First-principles data

r2SCAN-D4/SMD//B3LYP-D4 with 12 explicit outer waters gives the conversion of aqueous [Sn(H2O)5]²⁺ to [Sn(C3H4N2)(OH)(H2O)2]⁺ with uptake of one C3H3N2⁻ and loss of 2 H2O (ligand, in any protonation state: pyrazole) (remark: the same calculation in ωB97M-V/SMD missed its lab check; the method's mean absolute error on like measurements is 1.9 log units) a lg K for complex formation at 25 °C of 11.0.
r2SCAN+rVV10 gives Ni(CO)4-adsorbed hydroxylated α-Al2O3 (0001) surface, 15.3 bridging OH groups/nm² (coverage 0.73 per nm², intact) (remark: not checked against measurements) an adsorption energy E_ads (negative = exothermic) of -0.53 eV.
RPBE//rev-vdW-DF2 gives SiHCl2/TaSi2(10-12) (Si-terminated) (remark: the same calculation in rev-vdW-DF2 missed its lab check; some starts fell apart, so it may be short-lived) a formation energy E_f with respect to gaseous HCl, SiH4 and H2 of -1.51 eV.
HSE06 on r2SCAN geometries gives an O atom (bonded to 3 Zn at 1.91 to 1.94 Å) in amorphous multicomponent oxide with In, Ga and Zn cations in a mole ratio of 1:1:4 (defect-free, quenched sample 2) (remark: such values missed their lab check; a learned potential made the glass) a ¹⁷O C_Q of -4.04 MHz.
ωB97M-V//ωB97X-D3(BJ) gives gaseous AsH(OMe) (name: hydrido(methoxo)arsenic) an energy change of the cation on relaxation from the neutral geometry of -0.24 eV and a ΔE_relax (anion, neutral geometry → anion geometry) of -0.24 eV.
PBEsol predicts that randomly placed interstitial B atoms in Cu in Fm-3m (2.9 per 100 lattice sites) has a crystal density of 9.11 g cm⁻³ and a relative volume difference from the pristine crystal with the same number of sites (uncertain by 0.5 percentage points or more) of 2.9 %.
rev-vdW-DF2 predicts that the band of the skeletal bend at Ge bonded to three Ge and O (mixed with the Hf-O stretch of OH bonded to Ge and Hf; antisymmetric Hf-Cl stretch of Cl bonded to Hf; one mode per cell) at the reacting site after the step O-H* + HfCl4 → O-HfCl3* + HCl on dimerized Ge(100)-(2×1) slab with one Ge–OH and one Ge–H bond per dimer (all Ge–OH on the same side of the row) (1.3 nm² cell) (remark: the product may have lower forms) has a harmonic wavenumber of 362 1/cm.
LDA predicts that polar o-ZrO2 with 3.12% of the cations replaced by Ca and 1.56% of the O sites left vacant as compensation ((111) film at -2% biaxial strain, one quasi-random Zr31CaO63 cell, single domain, axis 1 the long one and 3 along the polarization as counted from fluorite) (remark: not checked against measurements) has an elastic tensor component C44 of 84 GPa, an elastic tensor component C55 of 88 GPa and an elastic tensor component C66 of 122 GPa.
harmonic transition-state theory on rev-vdW-DF2 gives the reaction CH3CHC* → CH2CHC* + H* on Ru(10-15) (remark: this method missed its lab check on barriers) a 200 °C forward rate constant, log10(k/s⁻¹) of 12.7, a 300 °C forward rate constant, log10(k/s⁻¹) of 12.7, a 400 °C forward rate constant, log10(k/s⁻¹) of 12.7 and a log10 of the reverse rate constant in s⁻¹ at 300 °C, per site at unit coverages of 7.3.
LAK on r2SCAN geometries gives hexagonal SiC (4H, P6₃mc) containing 7.6×10²⁰ Ga atoms/cm³ in place of 1.56% of the C atoms (periodic array of neutral dopants, site beside 4 Si (hexagonal), at the undoped r2SCAN lattice, site symmetry 3m, no spin-orbit coupling) (remark: not checked against measurements; another form is close in energy, and other methods may prefer it) a gallium character of the conduction band edge of 1.8 % and a minority-spin CBM minus majority-spin CBM of 0.007 eV.
PBEsol ΔSCF on r2SCAN+rVV10 geometries gives a Hf atom (in C6H18HfN3; bonded to 3 N, and to 2 O of the surface) of the adsorbed product of the step O-H* + Hf(NMe2)4 → O-Hf(NMe2)3* + HNMe2 on a-InGaZnO4 (6.9 OH/nm²) (coverage 0.86 per nm²) (remark: not checked against measurements; one small patch, and a learned potential made the glass; the surface is metastable, as it has a lower form; the product may have lower forms; less sure for a transition metal in a compound) a Hf 4f7/2 binding energy shift relative to Hf bonded to 4 N in gas-phase Hf(NMe2)4 of 0.01 eV.
RPBE//rev-vdW-DF2 predicts that the reaction Co(Me-amd)2(g) → Co(s) + 2 CH3NC(CH3)NCH2(g) + H2(g) (Me-amd: N,N'-dimethylacetamidinate) (remark: this method missed its lab check, putting depositions too far uphill) has a ΔE_el for the reaction of 1.32 eV, a reaction free energy at 200 °C with each gas at 1 bar of -0.25 eV, a reaction free energy at 300 °C with each gas at 1 bar of -0.51 eV and a reaction free energy at 400 °C with each gas at 1 bar of -0.77 eV.
ωB97M-V//ωB97X-D3(BJ) predicts that gaseous SiMe3(tBu) (name: (tert-butyl)trimethylsilane) (remark: not checked against measurements) has an IE_v of 9.27 eV and an ionization energy (adiabatic) of 8.25 eV.
r2SCAN+rVV10 predicts that the reaction [C4H9O3P]H* + Hf(MeCp)2Me(OMe) → [C4H9O3P]Hf(MeCp)2(OMe)* + CH4 (Hf(MeCp)2Me(OMe) = methoxo(methyl)bis(methylcyclopentadienyl)hafnium) at a full inhibitor layer of butylphosphonic acid (bound by BuPO3H2 + OH* → PC4H10O3* + H2O; 3.4 per nm²) on a-SiO2 (4.1 OH/nm²) (1.45 nm² cell) (remark: not checked against measurements; a spectator ligand has slipped on or left its metal; one patch of a glass that a learned potential made; the separated products may be too high; the slab has a lower form) has a ΔE_r for non-interacting reactants going to non-interacting products of -1.28 eV.
PBEsol gives Sc-doped wurtzite AlN with Sc on 4.17% of cation sites (stress-free, one quasi-random Al46Sc2N48 cell, uniform polarization reversal through the layered hexagonal structure) a spontaneous polarisation along c, taken as half the switched charge of 131.3 μC/cm2.
transition-state theory on r2SCAN+rVV10 predicts that the reaction [C2H3O2]* + Ru(EtCp)(NC4H4) → EtCp* + [C2H3O2]Ru(NC4H4) (Ru(EtCp)(NC4H4) = (ethylcyclopentadienyl)(pyrrolyl)ruthenium) at a full inhibitor layer of acetic acid (bound by AcOH + NH2* → C2H3O2* + NH3; 4.3 per nm²), less one molecule per cell, on amorphous Si3N4 with 4.3 NH2 and 4.3 NH per nm² (1.16 nm² cell, gas at 10 Pa) (remark: not checked against measurements; from a constrained structure, not a true saddle; its edge-sharing tetrahedra may be unusually reactive; one patch of a glass that a learned potential made; the final products' energy is unknown; the slab has a lower form; with estimated vibrations) has a log₁₀ of the net reaction rate per surface site (s⁻¹) at 150 °C, side reactions ignored of -52.6, a log₁₀ of the net reaction rate per surface site (s⁻¹) at 250 °C, side reactions ignored of -42.9 and a log₁₀ of the net reaction rate per surface site (s⁻¹) at 350 °C, side reactions ignored of -36.3.
r2SCAN+rVV10 gives Be-Si co-doped wurtzite AlN with 8.33% Be and 8.33% Si on the cation sites (stress-free, one quasi-random Al40Be4Si4N48 cell) an effective coordination number of aluminum of 3.9, an average first-shell bond length of Al of 1.880 Å, an effective coordination number of beryllium of 4.0, an average first-shell bond length of Be of 1.814 Å, an effective coordination number of silicon of 4.0 and an average first-shell bond length of Si of 1.772 Å.
scalar-relativistic CCSD(T) gives a pair of neutral Ne and Ga atoms in vacuum (lowest electronic state found, relative to the separate atoms) (remark: not checked against measurements) a V(r = 1.1 Å) of 29.82 eV, a V(r = 1.2 Å) of 18.51 eV, a V(r = 1.3 Å) of 11.77 eV, a V(r = 1.4 Å) of 7.687 eV, a V(r = 1.5 Å) of 5.157 eV and a V(r = 1.6 Å) of 3.547 eV.
r2SCAN-D4//ωB97X-D3(BJ) predicts that the gas-phase dissociative ionization e⁻ + AlCl(OSiMe3) → Al(OSiMe3)⁺ + Cl + 2 e⁻ (remark: not checked against measurements) has a thermochemical threshold at 0 K of 11.59 eV.
PBEsol predicts that the Σ35 (513)[11-2] symmetric tilt grain boundary in fluorite NiSi2 (remark: not checked against measurements; a lower structure may exist; the cut leaves faces that lie above the crystal's plain ones) has a work of separation (W_sep) of 2.42 J m⁻².
HSE06 (partly with r2SCAN force constants) + T-matrix and Boltzmann transport gives a substitutional As impurity at the Ga site (AsGa) in zinc-blende gallium phosphide in F-43m (charge +2, no free-carrier scattering, 1e20 defects/cm³) (remark: the same calculation in r2SCAN missed its lab check on dopants that give free carriers; the defect's scattering is probably a little low) an average phonon-defect scattering rate at 0.5 THz of 0.0014 ns⁻¹, an average phonon-defect scattering rate at 1 THz of 0.025 ns⁻¹, an average phonon-defect scattering rate at 1.5 THz of 0.13 ns⁻¹, an average phonon-defect scattering rate at 2 THz of 0.71 ns⁻¹ and an average phonon-defect scattering rate at 3 THz of 26 ns⁻¹.
LDA gives an α-In2Se3-type monolayer of Ga2S3 in its polar form (the polar form is taken with its fourfold metal below and sixfold above, in an applied vertical field D/ε0, positive upward, atoms held fixed) (remark: not checked against measurements) an electronic contribution to the vertical polarizability per unit area over ε_0 (field derivative of the potential step) of 7.48 Å.
RPBE//rev-vdW-DF2 gives the reaction Rh(CH2CHCHCH2)(Cp)* + H* → Rh(CH2CHCHCH2)* + CpH* on Rh(211) (remark: the path may rise further; only an estimate, as no saddle converged) an activation energy relative to the separately adsorbed reactants of 1.76 eV.
rev-vdW-DF2 gives the reaction Al(Cp)* → Al* + (Cp)* on Al-terminated θ-CuAl2(001) (remark: this method missed its lab check; no saddle was found on the path) an E_max(proposed path) − E(adsorbed reactant) of 0.61 eV and an apparent barrier along the proposed path, referenced to the gas-phase reactant of -0.68 eV.
rev-vdW-DF2 predicts that the reaction TiCpCl* → Ti(Cp)* + Cl* on Si-terminated C54-TiSi2(111) (remark: this method missed its lab check) has an activation barrier relative to the adsorbed reactant of 0.26 eV.
PBE0-D3(BJ)//ωB97X-D3(BJ) gives the gas-phase dissociation IrClBr2 → IrClBr + Br (remark: not checked against measurements) a bond dissociation energy (BDE) at 0 K of 2.15 eV.
HSE06 gives a substitutional Ru impurity at the Zr site (RuZr) in monoclinic zirconia in P21/c (net spin 1 μB at charge -1 and 0 μB at charge -2) a generalised configuration coordinate offset ΔQ between the -1 and -2 charge states of 1.92 amu^½ Å and a maximum ionic displacement between the -1 and -2 charge states of 0.15 Å.
r2SCAN+rVV10//rev-vdW-DF2 gives CH2CCHC adsorbed on Ir(111) (remark: the same calculation in rev-vdW-DF2 missed its lab check) a formation energy referenced to gas-phase CH4 and H2 of 3.83 eV.
binary-encounter-Bethe (BEB) theory on Hartree-Fock orbitals with an ωB97M-V threshold predicts that gaseous Os(OH) (name: hydroxoosmium) (remark: not checked against measurements; its ionization threshold is unsure; Hartree-Fock's electronic state may differ from DFT's) has an electron-impact total ionization cross section (TICS) at 10 eV of 0.276 Å², an electron-impact total ionization cross section (TICS) at 12 eV of 0.831 Å², an electron-impact total ionization cross section (TICS) at 15 eV of 1.86 Å², an electron-impact total ionization cross section (TICS) at 20 eV of 3.50 Å², an electron-impact total ionization cross section (TICS) at 30 eV of 5.63 Å² and an electron-impact total ionization cross section (TICS) at 50 eV of 7.19 Å².
r2SCAN gives Hf0.5Zr0.5O2 with the tetragonal P42/nmc structure (clamped to the polar phase's (111) plane at -1% biaxial strain, in its own lowest orientation, one quasi-random Hf16Zr16O64 cell) (remark: the same calculation in r2SCAN+rVV10 missed its lab check) a ΔE relative to the polar Pca2_1 film of 52.4 meV per formula unit.
RPBE//r2SCAN+rVV10 predicts that the reaction H2(g) + CH3* → H* + CH4(g) (exchange with a surface group; the molecule's H atom bonds to the surface group's C atom, and the rest of the molecule stays on the surface) at a surface Ga atom on H-terminated GaN(0001) apart from the reaction site (H on three top atoms in four, a neighbouring Ga bears H, 1.05 nm² cell) (remark: not checked against measurements) has an activation energy from the adsorbed state of 0.99 eV, an apparent barrier referenced to separated reactants of 1.05 eV, a reverse reaction barrier relative to the adsorbed product state of 1.25 eV and a ΔE‡_overall, largest rise from any state to a subsequent one, desorption step included of 1.05 eV.
r2SCAN+rVV10 predicts that NaTaO3 perovskite ((001) film at -2% biaxial strain, space group Pnma, pseudocubic axes a ≤ b) (remark: not checked against measurements; from finite fields, so perhaps 2-3% low) has an optical dielectric constant along the a axis of 4.73, an optical dielectric constant along the b axis of 4.73 and a cc component of the high-frequency dielectric tensor ε_∞ of 4.74.